orthorhombic CePdIn$_{4}$(110) in Cmcm, 4.4-Å-thick slab | PBEsol+D3(BJ) | DOS near E$_{F}$ (about ±0.2 eV): 2.181 states/eV per atom | maximum site-projected spin moment: 0.892 μB
tetragonal Sr$_{4}$SnP(101) in P4/mmm, 17.4-Å-thick slab | DFT-PBEsol | DOS near E$_{F}$ (about ±0.2 eV): 0.520 states/eV per atom
tetragonal CaY$_{2}$Zn$_{2}$ in P4/mbm | HISS | DOS near E$_{F}$ (about ±0.2 eV): 0.752 states/eV per atom
tetragonal TiPtAuCu(100) in I$\bar{4}$m2, 9.7-Å-thick slab | MGGAC | DOS near E$_{F}$ (about ±0.2 eV): 0.742 states/eV per atom
tetragonal Ti$_{3}$Ru$_{2}$Pt(110) in P4/mmm, 4.4-Å-thick slab | DFT-HSE06 (remark: doubtful) | DOS near E$_{F}$ (about ±0.2 eV): 0.510 states/eV per atom
tetragonal W$_{4}$Mn(100) in I4/m, 10.3-Å-thick slab | DFT-r2SCAN | DOS near E$_{F}$ (about ±0.2 eV): 0.641 states/eV per atom | spin polarization around the Fermi energy: -0.50 % | maximum site-projected spin moment: 3.652 μB
tetragonal Ca$_{2}$Sc$_{2}$Sb$_{2}$P(100) in I4/mmm, 4.8-Å-thick slab | SG4 | DOS near E$_{F}$ (about ±0.2 eV): 0.832 states/eV per atom
La$_{2}$Rh$_{2}$Bi, (100)-cut slab, ≈8-Å-thick layer with the outermost La substituted by Nd, indices in the ordered crystal's lattice basis | MS1 | DOS near E$_{F}$ (about ±0.2 eV): 0.463 states/eV per atom | spin polarization around the Fermi energy: 1.87 % | maximum site-projected spin moment: 2.716 μB
orthorhombic MoCr(010) in Cmmm, 10.7-Å-thick slab | optB86b-vdW | DOS near E$_{F}$ (about ±0.2 eV): 0.971 states/eV per atom
MgRhZn, (001)-cut slab, ≈14-Å-thick layer with the outermost Mg substituted by In, indices in the ordered crystal's lattice basis | DFT-r2SCAN | DOS near E$_{F}$ (about ±0.2 eV): 0.446 states/eV per atom
BaZn2AlGe in I4mm, (100) surface, 13.3 Å film | DFT (LDA) | DOS near E$_{F}$ (about ±0.2 eV): 0.369 states/eV per atom
tetragonal RuIr$_{2}$Co(110) in P4/mmm, 5.7-Å-thick slab | DFT-r2SCAN (remark: doubtful) | DOS near E$_{F}$ (about ±0.2 eV): 1.035 states/eV per atom | spin polarization around the Fermi energy: -8.28 % | maximum site-projected spin moment: 2.061 μB